With PBEsol ΔSCF on r²SCAN+rVV10 geometries, we obtain for an O atom (bonded to C and Si; accepting an H bond from O; one of 3 alike) of intact adsorbed (3-aminopropyl)triethoxysilane on amorphous SiO2 after drying, with 1.4 free OH/nm² and exposed, strained Si centers (coverage 0.69 × 10¹⁴ cm⁻²) (remark: not checked against measurements; one small patch, and a learned potential made the glass; the surface is metastable, as it has a lower form) a core-level O 1s binding-energy shift (relative to O bonded to C and Si in gaseous APTES) of 0.83 eV.